Computed values

crystal, space group, theory, formation energy from the elements [eV per atom]
Ag2SrSiS4, "I222, no. 23", PBEsol, -0.9